Simulation summary

Task: estimate the BLYP result for the (0 1 0) surface of orthorhombic Pb2SnS3 (Pmmn, #59) (film thickness 12.4 Å).
Answer: VBM depth below vacuum 4.13 eV

Q: What does r²SCAN-L give for a nanosheet of monoclinic Pd3NiSe8 (C2/m, #12) (1-layer slab)?
A: The VBM depth below vacuum is 5.41 eV.

Q: What does r²SCAN+rVV10 give for a nanosheet of monoclinic MgAu2F8 (C2/m, #12) (1-layer slab)?
A: The VBM depth below vacuum is 8.45 eV.

Q: What does HISS give for the (1 0 0) surface of tetragonal Tl2ZnF4 (I4/mmm, #139) (film thickness 6.2 Å)?
A: The VBM depth below vacuum is 7.07 eV.

Q: What does WC give for the (0 0 1) surface of triclinic CuPbAsO4 (P-1, #2) (film thickness 15.0 Å)?
A: The VBM depth below vacuum is 6.38 eV.

Q: What does TM give for a thin (001)-oriented layer of CaPtH4 (roughly 10 angstroms thick, using the ordered phase's crystallographic axes)?
A: The VBM depth below vacuum is 6.08 eV.

Q: What does HSE12s give for the (11-20) surface of Al3BN2P2 (P3m1) (4.9 Å film) (remark: doubtful: this k-mesh is coarse for a metal)?
A: The VBM depth below vacuum is 5.79 eV.

Task: estimate the HSE06 result for the (11-20) surface of trigonal BaMnPtO6 (P312, #149) (film thickness 5.1 Å) (remark: doubtful: the cells may be in different spin or electronic states, so their differences needn't come from the stated change).
Answer: VBM depth below vacuum 7.18 eV